Simulation summary

Q: What does r2SCAN+rVV10 give for NiZnP [#216]?
A: The net spin moment is 0.0 Bohr magnetons per atom.

Q: What does DFT-r2SCAN give for the VMo(010) surface [#74]?
A: The γ_surf is 3.0 J/m2.